Y2Sc3In4 (space group Pnma)
functional: r²SCAN
volume per atom: 26 Å³/atom

Co2MoZn2 (space group Cmmm, orthorhombic)
functional: r²SCAN
magnitude of the Co quadrupole coupling constant: 23.8 MHz
highest zero-field quadrupole resonance frequency of the Co nuclei: 5.10 MHz
zinc electric field gradient (Vzz): -1.70 ×10²¹ V/m²
EFG asymmetry parameter η at the Zn site: 0.05
magnitude of the Zn quadrupole coupling constant: 5.02 MHz
highest zero-field quadrupole resonance frequency of the Zn nuclei: 1.51 MHz

In2Pd2Sr (space group I4/mmm, tetragonal)
functional: r²SCAN
real part of the dielectric constant at a wavelength of 633 nm: -13
imaginary relative permittivity (2nk) at 633 nm: 7.7

Ag6Al5Ga (space group C2/m, monoclinic)
functional: r²SCAN
reflectivity at 450 nm: 73 %
reflectivity at 550 nm: 75 %
reflectivity at 633 nm: 76 %
reflectivity at 650 nm: 76 %

zinc tetraphosphide (space group P41212, tetragonal)
functional: r2SCAN shifted to the HSE06 gap
n(E ⊥ c) at 589 nm: 3.99
c-axis refractive index at 589 nm: 3.88

Ga9Pt2Tb3 (space group Immm, orthorhombic)
functional: r²SCAN
modulus of rigidity: 60.7 GPa
Young's modulus: 151 GPa
Poisson's coefficient ν: 0.25
crystallographic density Dx: 9.70 g/cm³
bulk modulus (K): 98.9 GPa
universal anisotropy index A^U: 0.38

MnRhS4 (space group P21/c, monoclinic)
functional: r²SCAN
net magnetic moment μ: 0.0 μ_B/atom

eakerite (Ca2Al2SnSi6O18(OH)2·2H2O)
functional: r²SCAN
electron effective mass for density of states calculations: 0.55 m_e
NC (300 K): 1e+19 per cm³
energy distance from the lowest conduction band to the next: 0.37 eV
effective mass of holes: 4.4 m_e
hole density-of-states effective mass: 6.1 m_e
effective density of states in the valence band at 300 K: 3.8e+20 per cm³

As2RaSr2 (space group P-3m1, trigonal)
functional: r2SCAN+rVV10
mn* parallel to the (001) plane: 0.72 m_e
electron effective mass along [001]: 0.63 m_e

Hf2S3 (space group R-3, rhombohedral)
functional: r²SCAN
maximum ρλ over the transport axes: 88.4 ×10⁻¹⁶ Ω m²

La4SnBiTe2 (space group P2/m)
functional: r2SCAN+rVV10
average interband ε₂ between 800 and 2500 nm: 4.6

Sc5Ir4Cu (space group P4/mmm)
functional: r²SCAN
L* value: 77
CIELAB a*: 6
b*: 21
CIELAB chroma: 22

AgF6MgRh (space group P-31c, trigonal)
functional: r²SCAN
rhodium electric field gradient (Vzz): -2.17 ×10²¹ V/m²
EFG asymmetry parameter η at the Rh site: 0.00
fluorine electric field gradient (Vzz): 13.3 ×10²¹ V/m²
EFG asymmetry parameter η at the F site: 0.52

niobium tetrabromide (space group C2/m, monoclinic)
functional: r2SCAN+rVV10
pressure derivative of the band gap: -44.6 meV/GPa
theoretical V(dE_g/dV): 0.74 eV
theoretical logarithmic volume derivative of the minimum direct bandgap: 0.57 eV
bulk modulus (K): 16.6 GPa

Th2AmO6 (space group P-3m1)
functional: r²SCAN
VB1–VB2 splitting in the spin channel of the VBM: 0.15 eV

Zr2GaN (space group P63/mmc)
functional: r²SCAN
remark: metallic, and in good metals electrons carry most of the heat
electronic thermal conductivity from the Wiedemann–Franz law at 300 K: 25 W m⁻¹ K⁻¹
K/μ: 1.58
speed of sound (longitudinal): 6.47 km/s
sound velocity vT (shear mode): 3.79 km/s
average speed of sound: 4.20 km/s
Debye temperature: 496 K
minimum phonon thermal conductivity: 1.2 W m⁻¹ K⁻¹